Simulation summary

At the DFT (PBEsol) level, Ge$_{2}$Si (C2/m, No. 12) shows a shortest distance from Si to another atom of 2.350 Å. At the PET-MAD-S 1.6 (machine-learned potential) level, In$_{2}$GaSe$_{3}$ (Immm, No. 71) shows a lowest optical phonon at the zone centre (negative if imaginary) of -28.69 cm⁻¹. At the DFT (LDA) level, NaMnO$_{2}$ (sodium manganese dioxide) (P$\bar{1}$, No. 2) (-1.2% (001) biaxial strain) shows a magnetic moment of 0.00 μB/atom. According to DFT (PBEsol), RuSe2 (Pnnm) (-1.6% uniaxial strain along [010]) has an energy relative to the unstrained cell of 4.580 meV/atom and a uniaxial stress, positive in tension of -5.043 GPa. According to DFT (r2SCAN), Cr$_{2}$WVN$_{4}$ (P3m1, No. 156) has a theoretical band gap of 0.00 eV. According to HSE06@PBE, Si$_{2}$GeO$_{6}$ (C222, No. 21) has a theoretical smallest direct gap of 6.398 eV. According to DFT (PBEsol), a sheet of Bi$_{2}$SeTe$_{2}$ (remark: doubtful) has an ionization potential of 5.94 eV. At the DFT (PBE) level, Cs2SnBr2I4 (Imm2) shows a volume of 46.0 Å³/atom.